Computed values

DFT (PBEsol) gives LiMgAs in F-43m a maximum phonon frequency at Γ (simulation cell) of 406.8 1/cm. SevenNet-l3i5 (machine-learned potential) gives K2PbPBr in Cmmm (remark: doubtful: it relaxed to a cell whose proportions differ from the given one's by over 8%) a maximum phonon frequency at Γ (simulation cell) of 227.9 1/cm. r2SCAN meta-GGA predicts that MnNiTi2O6 in R3 (remark: not the ground state) has a maximum phonon frequency at Γ (simulation cell) of 761.3 1/cm, a largest on-site spin moment of 4.043 μB and an excess enthalpy over a mechanical mixture of R3c MnTiO3 and R3c NiTiO3 of 8.815 meV per atom. MACE-MPA-0 (machine-learned potential) predicts that Si2CO6 in C222 has a maximum phonon frequency at Γ (simulation cell) of 1206 1/cm. MACE-MPA-0+D3(BJ) (machine-learned potential) predicts that YScTaNbO8 in P2, #3 has a maximum phonon frequency at Γ (simulation cell) of 797.3 1/cm and an excess enthalpy over a mechanical mixture of P2 YScTa2O8 and P2 YScNb2O8 of 0.594 meV per atom. r2SCAN meta-GGA predicts that Zn2SeS in P2 has a maximum phonon frequency at Γ (simulation cell) of 322.0 1/cm. DFT (PBE) predicts that Hf2TiSi3C6 in Cm, #8 has a maximum phonon frequency at Γ (simulation cell) of 755.3 1/cm and an excess enthalpy over a mechanical mixture of R3m HfSiC2 and R3m TiSiC2 of -2.270 meV per atom. DFT (PBEsol) predicts that NaLaHfZrO6 in Cm, #8 has a maximum phonon frequency at Γ (simulation cell) of 790.0 1/cm. r2SCAN meta-GGA gives InGa3Sb4 in P-43m a maximum phonon frequency at Γ (simulation cell) of 209.3 1/cm and an excess enthalpy over a mechanical mixture of F-43m InSb and F-43m GaSb of 16.18 meV per atom. GFN1-xTB (tight binding) predicts that Si3C5 in P-43m has a maximum phonon frequency at Γ (simulation cell) of 826.6 1/cm and an enthalpy of mixing ΔH_mix with respect to pure Fd-3m carbon and Fd-3m silicon of 367.9 meV per atom. MACE-MPA-0 (machine-learned potential) gives Y4SO5 in P21212, #18 a maximum phonon frequency at Γ (simulation cell) of 554.2 1/cm. GFN1-xTB (tight binding) predicts that InGa3P2As2 in Fmm2, #42 has a maximum phonon frequency at Γ (simulation cell) of 337.6 1/cm and an excess enthalpy over a mechanical mixture of P-4m2 In2PAs and P-4m2 Ga2PAs of -127.8 meV per atom. DFT-LDA gives Li4Zn4As3P in P-43m, #215 a maximum phonon frequency at Γ (simulation cell) of 393.4 1/cm and an excess enthalpy over a mechanical mixture of F-43m LiZnP and F-43m LiZnAs of 3.343 meV per atom. DFT (PBEsol) predicts that TiSiN2O in Cc has a maximum phonon frequency at Γ (simulation cell) of 949.2 1/cm. PET-OMat-S (machine-learned potential) gives ordered Al0.25In0.75N in P-43m, #215 a maximum phonon frequency at Γ (simulation cell) of 618.3 1/cm and an excess enthalpy over a mechanical mixture of F-43m AlN and F-43m InN of 37.23 meV per atom. PET-MAD-S 1.6 (machine-learned potential) gives ordered Ta0.6Nb0.4Si in Immm, #71 a maximum phonon frequency at Γ (simulation cell) of 391.4 1/cm.